First-principles data

crystal & symmetry & theory & result & expt. \\
\hline
tetragonal tungsten trioxide & No. 130 & GW (G₀W₀@r²SCAN) & computed minimum direct band gap 2.45 eV; quasiparticle residue at the top of the valence band 0.72; QP renormalization factor Z_CBM 0.79; computed electronic band gap E_g with SOC included 2.40 eV; computed smallest same-k valence-to-conduction gap with SOC 2.40 eV & WO3 (P21/c): smallest direct gap = 3.5 eV (direct optical gap, photoelectrochemical); WO3 (phase not stated): band gap = 2.8 eV (orthorhombic) \\
NaNpF₅ & No. 15 & HSE06 & computed minimum direct band gap 4.06 eV & - \\
CsCuTiSe₃ & No. 11 & r²SCAN+rVV10 & computed minimum direct band gap 0.26 eV & - \\
HgPu(PO₄)₂ & No. 12 & r²SCAN+U & computed minimum direct band gap 1.84 eV; computed electronic band gap E_g with SOC included 1.65 eV & - \\
Na2NpO3 & C2/m & HSE06 & computed minimum direct band gap 3.34 eV & - \\
K₃Ta₂AsS₁₁ & No. 9 & HSE06 & computed minimum direct band gap 2.86 eV; computed electronic band gap E_g with SOC included 2.76 eV; computed smallest same-k valence-to-conduction gap with SOC 2.83 eV & optical gap = 2.21 eV (powder, electronic absorption spectroscopy) \\
C10H16N6S & P-1 & HSE06 & computed minimum direct band gap 3.80 eV; computed electronic band gap E_g with SOC included 3.77 eV & - \\
AgGaI4 & I-4 & HSE06 & computed minimum direct band gap 3.34 eV; computed electronic band gap E_g with SOC included 3.00 eV; computed smallest same-k valence-to-conduction gap with SOC 3.00 eV & - \\
CuSnBr₃ & No. 12 & HSE06 & computed minimum direct band gap 2.71 eV; computed electronic band gap E_g with SOC included 2.52 eV; computed smallest same-k valence-to-conduction gap with SOC 2.65 eV & - \\
SrSnF₆ & No. 149 & r²SCAN & computed minimum direct band gap 6.61 eV; computed electronic band gap E_g with SOC included 6.59 eV & - \\
Ba₂ZnAs₂ & No. 14 & r²SCAN+rVV10 & computed minimum direct band gap 1.19 eV & - \\
CsPTeO5 & P-1 & HSE06 & computed minimum direct band gap 5.48 eV; computed electronic band gap E_g with SOC included 5.30 eV; computed smallest same-k valence-to-conduction gap with SOC 5.43 eV & - \\
In₂SnTe₄ & No. 111 & HSE06 & computed minimum direct band gap 1.22 eV; computed electronic band gap E_g with SOC included 0.16 eV; computed smallest same-k valence-to-conduction gap with SOC 1.19 eV & - \\
SrUVO₆ & No. 149 & HSE06 & computed minimum direct band gap 2.58 eV; computed electronic band gap E_g with SOC included 2.49 eV & - \\
SnSb6Te10 & R-3m & HSE06 & computed minimum direct band gap 0.40 eV; computed electronic band gap E_g with SOC included 0.00 eV & - \\
perovskite potassium copper fluoride & No. 140 & r²SCAN+U & computed minimum direct band gap 2.78 eV & - \\
BaVTeO₆ & No. 163 & HSE06 & computed minimum direct band gap 3.20 eV; computed electronic band gap E_g with SOC included 3.17 eV & - \\
TlCeIn₂Cl₆ & No. 146 & HSE06 & computed minimum direct band gap 4.27 eV & - \\
Ni2PdF8 & C2/m & HSE06 & computed minimum direct band gap 3.17 eV & - \\
RbBe2UCl8 & R-3 & r²SCAN+U & computed minimum direct band gap 2.67 eV; computed electronic band gap E_g with SOC included 2.45 eV & - \\
Ba₂Cu₂RhF₁₂ & No. 2 & HSE06 & computed minimum direct band gap 0.82 eV & - \\
Cu2HfTe3 & P21/m & HSE06 & computed minimum direct band gap 0.52 eV; computed electronic band gap E_g with SOC included 0.43 eV; computed smallest same-k valence-to-conduction gap with SOC 0.52 eV & - \\
C₂H₈NO₅P & No. 14 & HSE06 & computed minimum direct band gap 6.98 eV; computed electronic band gap E_g with SOC included 6.98 eV & - \\
Sr₂Al₂SiO₇ & No. 4 & HSE06 & computed minimum direct band gap 6.18 eV; computed electronic band gap E_g with SOC included 5.97 eV & Sr2Al2SiO7 (tetragonal, P-421m): optical gap = 5.72 eV (powder, host absorption edge, undoped, diffuse reflectance) \\